Calculated properties

compound  symmetry  system  theory  mean atomic volume [Å³ per atom]
AgRhRuBr6  #43  -  r2SCAN+rVV10  25.1
(H3O)MgF3·6H2O  #7  -  r2SCAN+D3  8.6
Ba2Te3Cl  #65  -  r2SCAN+rVV10  36.8
BaAu2Se2  #12  -  DFT (r2SCAN)  27.9
Ba2Sr2Fe4O9  #123  -  DFT (r2SCAN)  14.0
CrICl2  C2/m  -  r2SCAN+U  28.1
ZrBrCl  Pnma  no spin  r2SCAN+rVV10  24.3
RbAuS2  #127  -  r2SCAN+rVV10  25.9